DFT results

According to HSE06, the (100) surface of Pt2GeSi [Pmc21] (9.1 Å film) has an electronic density of states near the Fermi level (within about 0.2 eV) of 0.251 states/eV per atom.